Computed values

Compound	Symmetry	Case	Method	Theoretical energy gap [eV]
Bi1 Hf2 K1 O6	Amm2	under 10 GPa	HSEsol	5.09